First-principles data

formula	method	remark	thermochemical threshold energy at 0 K [eV]
the gas-phase dissociative ionization e⁻ + SnF(NH2)2 → SnF(NH2) + NH2⁺ + 2 e⁻	CCSD(T)//ωB97X-D3(BJ)	not checked against measurements	12.23